{"formula": "SnC2O6", "sg": "C2", "case": "shear strain of +2.25% between the [001] and [010] directions", "xc": "CHGNet 0.3.0 (machine-learned potential)", "energy relative to the unstrained cell [meV/atom]": 0.605, "shear stress [GPa]": 0.835}
{"formula": "Ga3AlO6", "sg": "Cm", "case": "uniaxial [001] strain of +1%", "xc": "SevenNet-0+D3(BJ) (machine-learned potential)", "energy relative to the unstrained cell [meV/atom]": 0.663, "uniaxial stress, positive in tension [GPa]": 2.048}
{"formula": "FeSbO4", "sg": "F222", "case": "biaxially strained by +2.4% in the (100) plane, cell otherwise fixed", "xc": "DFT (PBE)", "energy relative to the unstrained cell [meV/atom]": 14.48, "mean in-plane stress, positive in tension [GPa]": 7.117}
{"formula": "NaLiNb2O6", "sg": "R3", "case": "+1.6% (11-20) biaxial strain", "xc": "DFT (PBE)", "energy relative to the unstrained cell [meV/atom]": 2.904, "mean in-plane stress, positive in tension [GPa]": 2.444}
{"formula": "CdZn3STe3", "sg": "Pm", "case": "+1% (001) biaxial strain", "xc": "DFT (PBE)", "energy relative to the unstrained cell [meV/atom]": 1.072, "mean in-plane stress, positive in tension [GPa]": 0.689}
{"formula": "Co2GeSi", "sg": "P21", "case": "+1.8% shear strain between [010] and [100]", "xc": "MACE-MPA-0 (machine-learned potential)", "energy relative to the unstrained cell [meV/atom]": 1.327, "shear stress [GPa]": 2.048}
{"formula": "Pb2CuWO6", "sg": "I4/m", "case": "uniaxial [001] strain of +2%", "xc": "PET-OMat-S (machine-learned potential)", "energy relative to the unstrained cell [meV/atom]": 1.304, "uniaxial stress, positive in tension [GPa]": 1.525}
{"formula": "YSc2AlN4", "sg": "P2/m", "case": "-4.5% uniaxial strain along [010]", "xc": "PET-OMAD-S (machine-learned potential)", "energy relative to the unstrained cell [meV/atom]": 27.59, "uniaxial stress, positive in tension [GPa]": -17.74}
{"formula": "Ru2IrNi", "sg": "Pmm2", "case": "uniaxial [100] strain of +1%", "xc": "PET-OMat-S (machine-learned potential)", "energy relative to the unstrained cell [meV/atom]": 1.423, "uniaxial stress, positive in tension [GPa]": 3.366}
{"formula": "2H-SnS2", "case": "-1% (0001) biaxial strain", "xc": "MACE-MPA-0+D3(BJ) (machine-learned potential)", "energy relative to the unstrained cell [meV/atom]": 2.572, "mean in-plane stress, positive in tension [GPa]": -1.889}
{"formula": "Ga2PAs", "sg": "Pmn2_1", "case": "+1% (001) biaxial strain", "xc": "GFN1-xTB (tight binding)", "energy relative to the unstrained cell [meV/atom]": 1.270, "mean in-plane stress, positive in tension [GPa]": 0.885}
{"formula": "TiSiC2", "sg": "P3m1", "case": "+2% biaxial strain in the (0001) plane", "xc": "MACE-MPA-0 (machine-learned potential)", "energy relative to the unstrained cell [meV/atom]": 10.29, "mean in-plane stress, positive in tension [GPa]": 6.680}
{"formula": "MnSnBi", "sg": "Fmmm", "case": "-2.25% (010) biaxial strain", "xc": "MACE-MPA-0 (machine-learned potential)", "energy relative to the unstrained cell [meV/atom]": 7.863, "mean in-plane stress, positive in tension [GPa]": -2.633}
{"formula": "In2GaP3", "sg": "I-4m2", "case": "-3% (110) biaxial strain", "xc": "PET-MAD-S 1.6 (machine-learned potential)", "energy relative to the unstrained cell [meV/atom]": 13.54, "mean in-plane stress, positive in tension [GPa]": -3.187}
{"formula": "Al4HfZrC5", "sg": "R3m", "case": "-1% biaxial strain in the (0001) plane", "xc": "SevenNet-l3i5 (machine-learned potential)", "energy relative to the unstrained cell [meV/atom]": 3.240, "mean in-plane stress, positive in tension [GPa]": -4.365}
{"formula": "HfZr2Ti2N5", "sg": "R-3m", "case": "+2% [0001] uniaxial strain, lateral dimensions fixed", "xc": "PET-OMAD-S (machine-learned potential)", "energy relative to the unstrained cell [meV/atom]": 5.045, "uniaxial stress, positive in tension [GPa]": 7.497}
{"formula": "WMo2Pt6", "sg": "C2/m", "case": "uniaxial [001] strain of -0.8%", "xc": "PET-OMat-S (machine-learned potential)", "energy relative to the unstrained cell [meV/atom]": 1.249, "uniaxial stress, positive in tension [GPa]": -3.241}
{"formula": "Pd2Au3Ag", "sg": "C2/m", "case": "-0.5% (001) biaxial strain", "xc": "SevenNet-l3i5 (machine-learned potential)", "energy relative to the unstrained cell [meV/atom]": 0.457, "mean in-plane stress, positive in tension [GPa]": -0.856}
{"formula": "Ba2TiSnO6", "sg": "P4/mmm", "case": "-1% (001) biaxial strain", "xc": "rigid-ion Morse (force field)", "energy relative to the unstrained cell [meV/atom]": 2.265, "mean in-plane stress, positive in tension [GPa]": -2.757}
{"formula": "Fe2CoNi", "sg": "Pmmm", "case": "+3% (100) biaxial strain", "xc": "MACE-MPA-0 (machine-learned potential)", "energy relative to the unstrained cell [meV/atom]": 17.31, "mean in-plane stress, positive in tension [GPa]": 8.147}
{"formula": "NiFe", "sg": "R-3m", "case": "+1.5% (0001) biaxial strain", "xc": "PET-OMat-S (machine-learned potential)", "energy relative to the unstrained cell [meV/atom]": 5.147, "mean in-plane stress, positive in tension [GPa]": 4.766}
{"formula": "Sr2FeTaO6", "sg": "P4/mmm", "case": "+1.5% [100] uniaxial strain, lateral dimensions fixed", "xc": "MACE-MPA-0 (machine-learned potential)", "energy relative to the unstrained cell [meV/atom]": 2.607, "uniaxial stress, positive in tension [GPa]": 4.134}
{"formula": "tetragonal ZrOS", "sg": "P4/nmm", "case": "biaxially strained by -3.6% in the (110) plane, cell otherwise fixed", "xc": "MACE-MPA-0 (machine-learned potential)", "energy relative to the unstrained cell [meV/atom]": 52.38, "mean in-plane stress, positive in tension [GPa]": -18.55}
{"formula": "NiO", "sg": "P42/mmc", "case": "+2% uniaxial strain along [100]", "xc": "DFT (PBE)", "energy relative to the unstrained cell [meV/atom]": 2.636, "uniaxial stress, positive in tension [GPa]": 4.157}